Compound; System; Functional; Remark; lg of the substrate-to-substrate uptake rate ratio, Cu(111) divided by SiO₂, T = 150 °C
bare Cu(111) surface relative to amorphous SiO₂ with 4.1 OH nm⁻²; "initial uptake of (cyclopentadienyl)tris(dimethylamido)hafnium after the inhibitor methanethiol (100 Pa; a full layer wherever it stays), precursor at 10 Pa"; transition-state theory on optB88-vdW//r²SCAN+rVV10 (no better than guessing on published processes); "r2SCAN+rVV10 missed its lab check on sticking probabilities; first steps on ideal surfaces, not a film's selectivity; one patch of a glass that a learned potential made; the slab has a lower form; this approach missed its lab check on selectivity"; -21.5